When Pr₅C₂Br₈ (No. 2) is calculated with r²SCAN+rVV10, the electrons per atom (filled shells, Pr 5d) is 1.9, the electrons per atom (filled shells, C 2p) is 3.1, the band centre from the valence band top (filled shells, C 2p) is -3.92 eV, the electrons per atom (filled shells, Br 4p) is 5.3 and the band centre from the valence band top (filled shells, Br 4p) is -4.65 eV. When CeVOSe₂ (No. 12) is calculated with r²SCAN, the electrons per atom (filled shells, Ce 5d) is 1.4, the band centre from the Fermi level (filled shells, Ce 5d) is -4.13 eV, the electrons per atom (filled shells, Ce 4f) is 1.1, the band centre from the Fermi level (filled shells, Ce 4f) is -0.80 eV, the electrons per atom (filled shells, V 3d) is 3.5 and the band centre from the Fermi level (filled shells, V 3d) is -1.61 eV. We ran r²SCAN+U on LiCeSn2Br8 (P2/m) and found that its electrons per atom (filled shells, Br 4p) is 5.4 and its band centre from the valence band top (filled shells, Br 4p) is -2.28 eV. We ran r²SCAN+U on SrCu₃Zr₄O₁₂ (No. 204) and found that its electrons per atom (filled shells, Cu 3d) is 9.2, its band centre from the valence band top (filled shells, Cu 3d) is -3.32 eV, its electrons per atom (filled shells, Zr 4d) is 1.8, its band centre from the valence band top (filled shells, Zr 4d) is -3.30 eV, its electrons per atom (filled shells, O 2p) is 5.0 and its band centre from the valence band top (filled shells, O 2p) is -2.35 eV. We ran r²SCAN+rVV10 on (C₄H₆O₂N₂)(C₂H₂O₄)·2H₂O (No. 2) and found that its electrons per atom (filled shells, N 2p) is 3.6 and its band centre from the valence band top (filled shells, N 2p) is -4.80 eV. We ran r²SCAN+rVV10 on Li₂ThSnCl₈ (No. 2) and found that its electrons per atom (filled shells, Th 6d) is 2.0, its electrons per atom (filled shells, Th 5f) is 0.6, its band centre from the valence band top (filled shells, Th 5f) is -2.21 eV, its electrons per atom (filled shells, Sn 5s) is 2.0, its band centre from the valence band top (filled shells, Sn 5s) is -4.32 eV and its electrons per atom (filled shells, Sn 5p) is 1.2. We ran r²SCAN on CaPt₂In₇ (No. 139) and found that its electrons per atom (filled shells, Pt 5d) is 9.1, its band centre from the Fermi level (filled shells, Pt 5d) is -3.39 eV, its electrons per atom (filled shells, In 5s) is 1.2, its band centre from the Fermi level (filled shells, In 5s) is -5.31 eV, its electrons per atom (filled shells, In 5p) is 2.0 and its band centre from the Fermi level (filled shells, In 5p) is -3.11 eV. We ran r²SCAN on Nb₅GaSb₂ (No. 140) and found that its electrons per atom (filled shells, Nb 4d) is 4.4, its band centre from the Fermi level (filled shells, Nb 4d) is -2.34 eV, its electrons per atom (filled shells, Ga 4s) is 1.0, its band centre from the Fermi level (filled shells, Ga 4s) is -7.41 eV, its electrons per atom (filled shells, Ga 4p) is 2.3 and its band centre from the Fermi level (filled shells, Ga 4p) is -3.31 eV.